DFT (r2SCAN) run on YSc2GaC (P4/mmm) finished: DOS near EF (about ±0.4 eV) = 0.265 states/eV per atom, G_Hill = 83.00 GPa, Young's modulus E in the Hill approximation = 194.2 GPa, stiffness matrix element C11 = 221.3 GPa, stiffness matrix element C12 = 47.96 GPa, stiffness matrix element C13 = 29.79 GPa
hybrid DFT (HSE06) run on (11-20) C2InSbV4 surface (No. 187), slab thickness = 6.1 Å finished: DOS near EF (about ±0.2 eV) = 0.429 states/eV per atom
HSE12 run on (11-20) Ga3N2P surface (No. 156), slab thickness = 6.8 Å finished: theoretical direct gap Eg,dir = 2.069 eV
BEEF-vdW run on Al2BaGa6Sr (No. 99) finished: theoretical band-gap energy = 0.00 eV
SevenNet-l3i5 (machine-learned potential) run on Fe4Ir5V4 (No. 87) finished: G_Hill = 69.27 GPa, Young's modulus E in the Hill approximation = 189.5 GPa, stiffness matrix element C11 = 292.6 GPa, stiffness matrix element C12 = 231.0 GPa, stiffness matrix element C13 = 217.0 GPa, stiffness matrix element C33 = 254.1 GPa
DFT (r2SCAN) run on Au6BaSr2, slab cut parallel to the (10-10) plane, t_film ≈ 7 Å, surface ∥ parent {11-20}_hex, Pt replacing the outermost Au finished: vacuum work function = 3.93 eV
DFT (PBEsol) run on Ge5Se3Sn2Te4 (No. 1), Vac_Se[0] center (4-fold site), 28-atom host supercell, chemical potentials taken from the elemental phases finished: formation energy = 1.70 eV
DFT (r2SCAN) run on (001) LiS2Y surface (No. 141), slab thickness = 11.0 Å finished: surface energy γ = 0.54 J/m2
optB88-vdW run on Pd2Ti (No. 139) finished: DOS near EF (about ±0.4 eV) = 0.639 states/eV per atom
DFT (PBEsol) run on Pt3Cu2 (R-3m), neutral Cu vacancy, 35-atom cell finished: DOS near EF (about ±0.4 eV) = 0.878 states/eV per atom
rVV10 run on C2MnO6 (No. 148), two-dimensional crystal, N = 4 layers (remark: doubtful: the result may have an error that comes from the set-up or the analysis) finished: hole eff. mass (directional harmonic avg.) = 1.531 m₀
DFT (r2SCAN) run on (010) CoNi3Pt3 surface (No. 44), slab thickness = 7.2 Å finished: magnetization M = 0.82 μB per atom
DFT (PBEsol) run on Ga7LiNb10 (No. 1), pair arrangement: intermediate finished: DOS near EF (about ±0.4 eV) = 0.578 states/eV per atom
rVV10 run on Mo2STe3 (No. 12), two-dimensional crystal, N = 4 layers finished: ionisation energy = 4.43 eV
r2SCAN+rVV10 run on Mg3NbCo8 (P3m1), Cu substituting for Mg (next to 12 Co, 3 Mg and 1 Nb), 1 in 9 finished: DOS near EF (about ±0.4 eV) = 0.830 states/eV per atom, spin polarization P close to the Fermi level = -48.96 %, net spin magnetic moment per cell = 36.8 μ_B, maximum local spin moment = 1.874 μ_B
r2SCAN+D3(BJ) run on Zr2TiSn2Se10 (C2/m) finished: formation enthalpy = -1.04 eV atom⁻¹
DFT (r2SCAN) run on TaTi5 (No. 191) finished: mean atomic volume = 17.2 Å^3/atom
DFT (r2SCAN) run on MgInSnBi (P4mm) finished: DOS near EF (about ±0.2 eV) = 0.432 states/eV per atom
rev-vdW-DF2 run on SnTe5 (No. 63) finished: DOS near EF (about ±0.4 eV) = 0.619 states/eV per atom
hybrid DFT (HSE06) run on Ag5MgSr (No. 119) finished: DOS near EF (about ±0.2 eV) = 0.338 states/eV per atom
HSEsol run on (100) Sb4Se3Te3 surface (No. 71), slab thickness = 8.5 Å (remark: doubtful) finished: DOS near EF (about ±0.2 eV) = 0.290 states/eV per atom
GAM run on As3Ga4In2Sb3 (No. 157), Pb_In center, 1 of 6 replaced (remark: doubtful: it includes the strain energy of another functional's geometry) finished: energy of substitution = 0.78 eV
PBEsol+D3(BJ) run on Ge5Si6Sn5 (No. 1), Vac_Ge[0] center (site 2 of 5), 32-atom host supercell, chemical potentials taken from the elemental phases (remark: doubtful: it includes the strain energy of another functional's geometry) finished: formation energy = 1.01 eV
BEEF-vdW run on Al6Cu2IrRu3 (No. 123), Vac_Ru[0] center (14-fold site), 48-atom host supercell, chemical potentials taken from the elemental phases (remark: doubtful: it includes the strain energy of another functional's geometry) finished: formation energy = 1.51 eV
DFT (r2SCAN) run on C2GeNb4Sb (No. 187), Ga_Ge center, 1 of 4 replaced finished: energy of substitution = 0.17 eV
hybrid DFT (HSE06) run on B2O6SnTi (No. 148), Zr_Ti center, 1 of 4 replaced (remark: doubtful: the cells may differ in a second way, such as a distortion that only some of them made, so their differences needn't come from the stated change) finished: energy of substitution = -1.29 eV
DFT (r2SCAN) run on NTi2Zn MAX phase, Ni_Zn center, 1 of 8 replaced finished: DOS near EF (about ±0.4 eV) = 0.538 states/eV per atom
SevenNet-l3i5 (machine-learned potential) run on Co3Ir5Ru4 (No. 156) finished: G_Hill = 99.92 GPa, Young's modulus E in the Hill approximation = 269.4 GPa, stiffness matrix element C11 = 444.1 GPa, stiffness matrix element C12 = 247.7 GPa, stiffness matrix element C13 = 200.2 GPa, stiffness matrix element C33 = 474.0 GPa
SevenNet-0 (machine-learned potential) run on BaF6MgPb (No. 63) finished: mean atomic volume = 15.0 Å^3/atom
PET-OMat-S (machine-learned potential) run on CoFe5Pd4 (No. 47) finished: formation enthalpy = -0.03 eV atom⁻¹
r2SCAN+SOC run on PtSiTi (No. 62), C_i[0] center, 24-atom host supercell, chemical potentials taken from the elemental phases (remark: doubtful: it includes the strain energy of another functional's geometry) finished: formation energy = 2.12 eV
MEAM (force field) run on (100) MnNi3 surface (No. 139), slab thickness = 3.5 Å finished: surface energy γ = 1.90 J/m2